At the r²SCAN+rVV10 level, iridium trioxide (Cmcm, orthorhombic) (remark: the magnetic order is undecided) shows a magnetic moment of 0.00 μB per atom.
According to DFT (r2SCAN), ordered CuTe0.2S0.8 (Pc, monoclinic) has a magnetic moment of 0.00 μB per atom.
According to DFT (r2SCAN), Sr3YRuO6 (R-3c) (remark: the magnetic order is undecided) has a magnetic moment of 0.09 μB per atom.
At the r²SCAN+rVV10 level, Bi3GaTe6 (P2_1/c, monoclinic) shows a magnetic moment of 0.00 μB per atom.
According to SCAN, ordered CaTe0.8Se0.2 (I4/m, tetragonal) has a magnetic moment of 0.00 μB per atom.
At the DFT (r2SCAN) level, Tb3V (Pnma) (remark: 4f moments left out) shows a magnetic moment of 0.00 μB per atom.
At the DFT (r2SCAN) level, Ti6CuGa (P4/mmm) shows a magnetic moment of 0.73 μB per atom.
At the DFT (r2SCAN) level, Y2WN4 (Pc, monoclinic) shows a magnetic moment of 0.00 μB per atom.
At the DFT (r2SCAN) level, W4CrFePtCu (P4/nmm, tetragonal) (remark: the magnetic order is undecided) shows a magnetic moment of 0.32 μB per atom.
At the r²SCAN+D4 level, HfPtGe (Pnma, orthorhombic) shows a magnetic moment of 0.00 μB per atom.
At the DFT (r2SCAN) level, SrZn2AsP (P2_1/m, monoclinic) shows a magnetic moment of 0.00 μB per atom.
At the DFT (r2SCAN) level, Ag3ZnO2 (P31m, trigonal) shows a magnetic moment of 0.00 μB per atom.
At the OFR2 level, FeCoP (P-62m, hexagonal) shows a magnetic moment of 0.70 μB per atom.
According to DFT (r2SCAN), YFeIr (Imma, orthorhombic) has a magnetic moment of 0.90 μB per atom.
At the r²SCAN+rVV10 level, BePtSe3 (P3m1, trigonal) (remark: the magnetic order is undecided) shows a magnetic moment of 0.02 μB per atom.
According to DFT (PBEsol), FeNb6O4 (P4/mmm, tetragonal) has a magnetic moment of 0.00 μB per atom.
According to DFT (r2SCAN), Zn4CoMnGe3Te9 (Cm, monoclinic) has a magnetic moment of 0.00 μB per atom.
At the DFT (r2SCAN) level, Hg2Ni2O7 (Fd-3m) shows a magnetic moment of 0.18 μB per atom.
According to r²SCAN+rVV10, TaCo2As3 (P-6m2) has a magnetic moment of 0.00 μB per atom.
At the DFT (r2SCAN) level, ZnInHfN3 (R-3m, rhombohedral) shows a magnetic moment of 0.00 μB per atom.
According to r²SCAN+U, CuBeO2 (P4_12_12, tetragonal) has a magnetic moment of 0.25 μB per atom.
At the r²SCAN+U level, nickel molybdate (I4_1md, tetragonal) shows a magnetic moment of 0.33 μB per atom.
At the DFT (r2SCAN) level, ScVWO7 (P2_13, cubic) shows a magnetic moment of 0.00 μB per atom.
According to DFT (r2SCAN), LuScVFe3 (P63mc) has a magnetic moment of 0.45 μB per atom.
According to r²SCAN+rVV10, Te2S (C2, monoclinic) has a magnetic moment of 0.00 μB per atom.
According to hybrid DFT (HSE06), LaCu3AlTc3O12 (R-3) has a magnetic moment of 0.30 μB per atom.
According to r²SCAN+rVV10, Pd2O(SO4) (C2/m, monoclinic) has a magnetic moment of 0.00 μB per atom.
According to DFT (r2SCAN), Rh4O3 (P4_2/nmc, tetragonal) has a magnetic moment of 0.00 μB per atom.
According to DFT (r2SCAN), MgSi5 (Cmcm, orthorhombic) has a magnetic moment of 0.00 μB per atom.
At the DFT (r2SCAN) level, Tl2RaGeTe4 (I-42m, tetragonal) shows a magnetic moment of 0.00 μB per atom.
According to DFT (r2SCAN), CaIrO4 (Pbcn, orthorhombic) has a magnetic moment of 0.00 μB per atom.
According to DFT (r2SCAN), TaNbOs6C2 (P4/mmm, tetragonal) has a magnetic moment of 0.00 μB per atom.